First-principles data

Compound	System	Theory	Remark	E_seg at the most favorable segregation site, relative to a substitutional site in bulk Ru (negative if bound) [eV]
Sn at the coincidence boundary between Ru (0001) and WC-prototype TaN (0001) terminated by Ta	one solute atom per 1.01 nm², matched at 16:13 surface cells, rotated by 13.9°, TaN strained by 2.2% and 2.2%	r2SCAN	not checked against measurements; an idealized interface, with no sites tried inside the TaN	-0.46